We ran r2SCAN on a Zn atom (bonded to 4 O; 3.66 Å from the defect) at an O vacancy holding one H (charge -1; as H on metal; the missing O was bonded to 1 In, 1 Ga and 1 Zn; nearest metals Ga at 1.4 Å, In at 1.7 Å, Zn at 2.2 Å, Zn at 3.3 Å and In at 3.5 Å) in amorphous InGaZnO4 (remark: not checked against measurements; a learned potential made the glass; metals trap two of the electrons, and in HSE06 such forms are almost never as stable as charge +1; without the cell's charged background, about 0.2 eV higher per unit of positive charge; with the core hole its sign may differ) and found that its initial-state Zn 1s core-level binding energy shift relative to the Zn average in the defect-free film is 0.40 eV and its initial-state Zn 1s core-level binding energy shift relative to the same atom in the defect-free structure is 0.13 eV.

When an O vacancy near the interface of monoclinic HfO2(001) on amorphous SiO2 (6.0 Å into the amorphous SiO2 from interface 1, total charge 0, reaction: Si-Si + H2O → Si-OH + H-Si) is calculated with r²SCAN + transition-state theory with a kT/h prefactor (remark: one path at one site in one model; may include a change elsewhere in the stack; not checked against measurements), the log10 of the ZPE-corrected forward rate constant in s⁻¹ at 125 °C is -8.1, the log10 of the ZPE-corrected forward rate constant in s⁻¹ at 400 °C is 0.7, the log10 of the ZPE-corrected reverse rate constant in s⁻¹ at 125 °C is -17.4 and the log10 of the ZPE-corrected reverse rate constant in s⁻¹ at 400 °C is -4.8.

When scission of chemisorbed CH3CC into adsorbed CH2CC and adsorbed H on CsCl-type RuSi(110) with Ru/Si termination is calculated with harmonic transition-state theory on optB88-vdW//rev-vdW-DF2 (remark: the same calculation in rev-vdW-DF2 missed its lab check on barriers), the log10 k_fwd (s⁻¹) at 200 °C is 0.0, the log10 k_fwd (s⁻¹) at 300 °C is 2.1, the log10 k_fwd (s⁻¹) at 400 °C is 3.6 and the base-10 logarithm of the per-site reverse rate constant in s⁻¹ at 300 °C and unit coverages is 5.3.

We ran r²SCAN on PBEsol geometries on ruthenium atoms randomly occupying tantalum lattice sites in TaC (space group Fm-3m, no. 225) (2.9 defects per 100 lattice sites, i.e. 6% of the Ta sublattice) and found that its DOS at EF is 0.28 states/(eV atom).

We ran HSE06 on r²SCAN geometries on shear displacement of 1/2[1-10] across the (111) slip plane in BeTe (space group F-43m, no. 216) (glide-type plane, not shuffle) (remark: not checked against measurements) and found that its γus (normal and lateral relaxation) is 873 mJ/m².

When CCCCC* → CCC* + C2* on Si-terminated NbSi2(10-12) is calculated with RPBE//rev-vdW-DF2 (remark: the surface itself rearranges), the energy barrier for the surface reaction from the adsorbed initial state is 1.04 eV.

We ran ωB97M-V//ωB97X-D3(BJ) on the removal of one hydrogen atom from an isolated C3H6 molecule to leave CH3CHCH (parent molecule: propene) (remark: not checked against measurements) and found that its D_0 is 4.74 eV.

When an In atom (bonded to 6 O at 2.07 to 2.33 Å) in amorphous oxide with a metal composition of In:Ga:Zn = 1:2:1 (defect-free, melt-quenched sample 1) is calculated with LAK on r²SCAN geometries (remark: such values missed their lab check, which had only other elements; a learned potential made the glass; the sign means little, as η is near 1), the ¹¹⁵In quadrupolar coupling constant C_Q is 161 MHz.

We ran PW6B95-D3(BJ)//ωB97X-D3(BJ) on the gas-phase reaction Si(CH3)3(N(CH3)2) + Si(NH2)(OSiH3)3 → Si(CH3)3(NH2) + Si(OSiH3)3(N(CH3)2) (second reactant: a molecular model of an amino group on oxide; surface modeled: silicon oxynitride) (remark: not checked against measurements) and found that its ΔH of reaction at 298 K is -4.1 kJ mol⁻¹.

When the gas-phase reaction Rh(MeCp)(C4H6) → Rh(MeCp) + butadiene (C4H6: butadiene) is calculated with r²SCAN-D4//PBE0-D3(BJ) (remark: not checked against measurements), the bond dissociation enthalpy (BDE) at 298 K is 350.1 kJ mol⁻¹.

When Mo migration by the vacancy mechanism in TiSi2 (space group Fddd) (on Ti's site, paired with a vacancy of Ti, axes a < b < c) is calculated with r2SCAN (remark: not checked against measurements), the vacancy–solute binding energy, positive for attraction is 0.13 eV.

We ran PW6B95-D3(BJ)//ωB97X-D3(BJ) (ωB97X-V for some structures) on the gas-phase ligand exchange Ru(C2H5)Cp(CO)2 + AlH3 → RuH(C2H5)(CO)2 + AlH2Cp (remark: not checked against measurements) and found that its ΔH of reaction at 298 K is 91.2 kJ mol⁻¹.

We ran harmonic transition-state theory on RPBE//rev-vdW-DF2 on *RuCl4 + *Zn → *RuCl3 + *ZnCl on Ru(0001) (remark: the saddle is only one stage's, and another may be higher; a lower path, on which other bonds change too, may exist; DFT didn't follow the whole path) and found that its log₁₀(k1/s⁻¹), forward step, per site with θ = 1 for each adsorbed reactant, T = 200 °C is 9.8, its log₁₀(k1/s⁻¹), forward step, per site with θ = 1 for each adsorbed reactant, T = 300 °C is 10.5, its log₁₀(k1/s⁻¹), forward step, per site with θ = 1 for each adsorbed reactant, T = 400 °C is 11.0 and its base-10 logarithm of the per-site reverse rate constant in s⁻¹ at 300 °C and unit coverages is 8.3.

When bis(cyclopentadienyl)dimethylhafnium adsorbed on a full inhibitor layer of aniline (bound by aniline + OH* → C6H6N* + H2O; 4.2 per nm²), less one molecule per cell, on non-crystalline HfO2 with 6.7 surface OH groups per square nanometer (lateral cell area 1.19 nm², under 10 Pa of gas) is calculated with transition-state theory on rev-vdW-DF2//r²SCAN+rVV10 (remark: not checked against measurements; one patch of a glass that a learned potential made; with estimated vibrations), the log10 of the equilibrium site occupancy (fraction of sites) by the intact molecule at 250 °C, neglecting reactions is -8.3.

We ran r2SCAN on a Si dangling bond (backed by three O) near the interface of nitrided SiO2 on Si(001) (5.8 Å into the amorphous SiO2 from interface 1, total charge 0, reaction: Si• + H2 → Si-H + H) (remark: one path at one site in one model; the same calculation in HSE06 missed its lab check) and found that its EIS relative to neutral DB + H2(g) is 0.52 eV, its apparent reaction barrier measured from the isolated neutral dangling bond and gaseous H2 is 0.90 eV, its formation energy of the final state from the neutral dangling bond and gas-phase H2 is 0.70 eV and its ΔE(∞), reactants and products each at infinite separation is 0.56 eV.

When adsorbed layer of N atoms on Al-terminated Al3Ta(110) (cell cross-section 1.4 nm^2) is calculated with rev-vdW-DF2 (remark: the surface itself rearranges; at best metastable in rev-vdW-DF2; may be far too high, as forms that rebuild the surface were set aside), the work function at a coverage of 11.5 per nm² is 3.93 eV and the work function at a coverage of 12.2 per nm² is 4.74 eV.